Calculated properties

DD-PBE0 on HSE06 geometries run on rutile SnO2, N dopant on an O site complexed with a N dopant on an O site (N_O–N_O), charge -1, spin 1/2, about Cs symmetry, nucleus: O with 3 Sn at 2.06 to 2.07 Å, 2.95 Å from the atom with the most spin, mean of 2 alike finished: ¹⁷O A_iso = -2.61 MHz, electron–nuclear dipolar coupling constant T for ¹⁷O (A∥ = A_iso + 2T) = -2.34 MHz, ¹⁷O C_Q = 6.53 MHz, N↑ − N↓ in the atom's Voronoi cell = 0.012 electrons
r2SCAN run on zircon-type HfSiO4, P dopant on a Si site complexed with a N dopant on an O site (P_Si–N_O), q = -2 finished: avg. Bader charge (3 O sites, 3.3 Å from defect center) = -1.47 e, Bader charge of one Hf atom 3.4 Å from the defect center = 2.71 e, Bader charge of one O atom 3.5 Å from the defect center = -1.50 e, Bader charge of one O atom 3.7 Å from the defect center = -1.49 e, Bader charge of one Hf atom 4.1 Å from the defect center = 2.66 e, Bader charge of one O atom 4.3 Å from the defect center = -1.50 e
LAK on r²SCAN geometries run on amorphous In-Ga-Zn oxide (In:Ga:Zn = 2:3:1), Ga atom (bonded to 5 O at 1.84 to 2.31 Å), defect-free, quenched sample 8 (remark: such values missed their lab check; a learned potential made the glass) finished: quadrupole interaction constant C_Q of the ⁷¹Ga nucleus = -11.9 MHz
HSE06 run on H_ad–Hf_Mo complex, free-standing 2H-phase MoTe2 single layer (remark: the same atoms are lower as another defect; the spin is unsure; such sites, shapes and spins missed their lab check) finished: total spin magnetization for charge state +1 = 2 μB
r2SCAN run on non-crystalline In-Zn oxide of metal composition In:Zn = 2:1, O atom (bonded to 3 In and 1 Zn; 2.68 Å from the defect) at interstitial H (charge -1; as a hydroxyl; nearest metals In at 2.4 Å, In at 2.5 Å, In at 2.6 Å, Zn at 2.6 Å and In at 2.9 Å) (remark: not checked against measurements; a learned potential made the glass; the structure isn't a minimum in HSE06; it may ionize in a larger cell; metals trap two of the electrons, and in HSE06 such forms are almost never as stable as charge +1; includes a lasting rearrangement of the glass; without the cell's charged background, about 0.2 eV higher per unit of positive charge; with the core hole its sign may differ) finished: O 1s XPS binding energy shift (initial-state approximation) referenced to the mean of all O sites in the defect-free film = 0.03 eV, initial-state O 1s core-level shift (CLS) from the same atom's binding energy in the pristine structure = 0.32 eV
ωB97X-D3(BJ) run on transition state of the gas-phase ligand exchange MoO2I2 + Al(N(CH3)2)3 → MoO2(N(CH3)2)I + Al(N(CH3)2)2I, step 1 of 2 on the singlet surface finished: imaginary frequency magnitude = 57 cm⁻¹, overall charge on the first reactant's atoms by Hirshfeld (stockholder) partitioning = -0.14 e
r²SCAN+rVV10 on rescaled r²SCAN geometries run on Ti5Si3 (P63/mcm), Cl hopping between interstitial positions (remark: not checked against measurements) finished: activation barrier for 3D migration neglecting zero-point vibrational energy = 6.72 eV, 3D diffusion barrier with r2SCAN zero-point correction = 6.71 eV
r²SCAN+rVV10 run on amorphous Hf2Si2O5N2, reaction Hf-N + HCl → Hf-Cl + H-N of one molecule with one Hf-N bond, at one 2.17 Å bond picked as typical, with the attacked Hf bonded to 3 N and 5 O, and the leaving N to 1 Si and 3 Hf at angles of 90°, 109° and 125° to the bond (remark: a learned potential made the glass; other bonds change too; the molecule falls apart with no barrier; the attacked bond doesn't fully break) finished: zero-point energy correction to the reaction energy (relative to the free gas and the empty glass) = 0.17 eV
B3LYP-D4/C-PCM run on first transition state in the aqueous cleavage of the Si-N bond of Si(CH3)2(NH2)-NHSiH3 (a cluster model of SiCN) by HO2⁻ (keeping its O-O bond), 3 further explicit waters, etchant at 1 mol/L, associative path; at this point: Si-O forms finished: d(Si–N) for the bond to the leaving group = 1.819 Å, imaginary frequency magnitude = 103 cm⁻¹, d(Si–O) of the forming bond = 2.426 Å, angle θ between the incipient bond and the bond to the leaving group (LG) = 172 °
r²SCAN+rVV10 on rescaled rev-vdW-DF2 geometries run on Nb in place of one Si atom 3.1 Å below the Ni-terminated δ-Ni2Si(100) surface, axes b < a < c (remark: the same calculation in rev-vdW-DF2 missed its lab check on pure metals; reference state: metastable, as a structure with a displaced host atom lies lower) finished: E_seg (vs. equivalent site 3.5 Å deep, negative when this site is preferred) = -0.06 eV
r²SCAN+rVV10 run on free-standing (111) slab of polar orthorhombic (Pca21) HfO2 with 5 cation layers, polar along c, peroxide formed by adding 4 O to each face of the 45 Å² cell (remark: not checked against measurements; the relaxation didn't fully converge; without spin, though a triplet is lower in r2SCAN+rVV10) finished: polar displacement at the film center normalized to the bulk value (along the bulk polar direction) = 107 %, magnitude of the cation off-centring relative to the anions, parallel to the surface, at the centre of the film = 0.233 Å, polar displacement of cations relative to anions at the film center, toward the positive surface = 0.204 Å
HSEsol run on monoclinic Ga2O3, Hf dopant on a Ga site complexed with a Ca dopant on a Ga site (Hf_Ga–Ca_Ga), charge-state-specific ground-state geometry (remark: the supercell may bias an open shell's anisotropy; not checked against measurements) finished: rate of change of the formation energy with equibiaxial tensile strain in (001), charge +1, Fermi level at the top of the valence band = -308 meV/%, ∂E_form/∂ε for [100] uniaxial loading with free lateral relaxation, tensile strain positive, charge +1, Fermi energy at the VBM = -53 meV/%
LAK on r²SCAN geometries run on a-InGaZnO (In:Ga:Zn = 1:4:1), O atom (bonded to 2 Ga and 1 Zn; 2.81 Å from the defect) at interstitial H (charge +1; as a hydroxyl; nearest metals Ga at 2.3 Å, Ga at 2.4 Å, Ga at 2.7 Å, Ga at 3.0 Å and Ga at 3.0 Å) (remark: such values missed their lab check; a learned potential made the glass) finished: C_Q (e²qQ/h) of ¹⁷O = 3.78 MHz
transition-state theory with Eckart tunneling on r²SCAN-D4//ωB97X-D3(BJ) run on the gas-phase protolysis TiI4 + CH3C(O)OH → Ti(CH3C(O)O)I3 + HI (remark: the same calculation in ωB97M-V missed its lab check on rates) finished: log10 k_HPL at 100 °C (k in cm³/molecule/s) = -16.8, log10 k_HPL at 200 °C (k in cm³/molecule/s) = -16.2, log10 k_HPL at 300 °C (k in cm³/molecule/s) = -15.8, log10 k_HPL at 400 °C (k in cm³/molecule/s) = -15.5
RPBE run on Zr solute at the Σ9(221)[1-10] STGB in fcc Rh, 1 solute atom per 0.87 nm² (remark: only its sign in r2SCAN was checked against measurements) finished: change in ideal work of separation per segregant atom, Rice-Wang thermodynamic model, segregant remaining at its as-fractured site (negative if embrittling) = 0.09 eV
r²SCAN on r²SCAN+rVV10 geometries run on a free-standing (210) film of 8 cation layers cut from antipolar orthorhombic (Pbca) ZrO2, indexed on a 10.1 × 5.3 × 5.1 Å cell, with 6 H2O taken up on each face per 74 Å² cell (remark: not checked against measurements; sensitive to the arrangement of H) finished: magnitude of the vacuum-level step across the film = 0.00 eV
RPBE//rev-vdW-DF2 run on reaction CH3OH* → CH2OH* + H* on Ru(0001) precovered with 2.9 TMM per nm², 1.02 nm² cell, tmm: trimethylenemethane finished: E_a from the adsorbed reactant = 1.87 eV, activation barrier for the back reaction starting from separately adsorbed products = 0.49 eV, TS energy vs. gas-phase reactant = 1.92 eV
LAK on r²SCAN geometries run on non-crystalline In-Zn oxide of metal composition In:Zn = 1:2, O atom (bonded to 1 In and 3 Zn at 1.97 to 2.16 Å) (the lower in coupling of 2 such), pristine structure from quench run 4 (remark: such values missed their lab check; a learned potential made the glass) finished: C_Q (e²qQ/h) of ¹⁷O = -2.43 MHz
rev-vdW-DF2 run on Au_2 on single-layer MoSe2, minimum-energy configuration found, non-reacted with the surface (remark: the same calculation in r2SCAN+rVV10 missed its lab check) finished: per-atom dissociation energy of the supported cluster into isolated adatoms = 0.87 eV, detachment energy of one atom to an isolated adatom = 1.74 eV, ΔE per atom relative to bulk metal = 1.56 eV, cohesive energy per atom of the adsorbed cluster, including its bonding to the surface, vs. free atoms (positive = bound) = 1.81 eV
r²SCAN + T-matrix and Boltzmann transport run on wurtzite ZnO, Ag dopant on a Zn site (Ag_Zn), -1 charge state, 1 × 10²⁰ defects per cm³, excluding phonon scattering by free carriers (remark: this method missed its lab check on dopants that give free carriers; rough, as an atom is too loosely held to be harmonic) finished: mean rate of pure mass-difference scattering of phonons by defects at 1.5 THz = 0.55 ns⁻¹, mean rate of pure mass-difference scattering of phonons by defects at 2 THz = 2.7 ns⁻¹, mean rate of pure mass-difference scattering of phonons by defects at 3 THz = 18 ns⁻¹, mean rate of pure mass-difference scattering of phonons by defects at 4 THz = 13 ns⁻¹
PBEsol ΔSCF on r²SCAN+rVV10 geometries run on adsorbate-free hexagonal La2O3(0001), C atom (bonded to O and Mo, and to La of the surface) of intact adsorbed Mo(CO)6, surface coverage 0.83 nm⁻² (remark: its lab check passed, but had no case like this; a bond of the surface opens; a little less sure, as it converged slowly) finished: C 1s binding energy (referenced to the vacuum level of the adsorbate-free surface, calibrated to one measured line) = 290.93 eV
r2SCAN run on rhombohedral YOF (R-3m), Sr on Y's site finished: Q_Bader(Sr), q = +1 = 1.65 e, Q_Bader(Sr), q = -1 = 1.63 e
r²SCAN+rVV10 run on W adatom on Ag(110) (remark: the adatom is metastable, as it's lower once it enters or rearranges the surface) finished: energy change for site exchange with a surface atom = -0.622 eV
r2SCAN run on V_O–S complex near the a-SiO2/a-InGaZnO4 interface, at a depth of 0.3 Å in amorphous SiO2 from interface 1 (remark: one site in one model; a nearby site is lower; a lower state of another sort isn't counted; includes a wider rearrangement of the stack; its depth differs with its charge; not checked against measurements) finished: detachment energy of sulfur as a free atom, with the charge state staying at +2 = 2.33 eV, E_bind of S (isolated-atom reference, positive = stable against loss of the atom), E_F at the amorphous InGaZnO4 VBM = 2.33 eV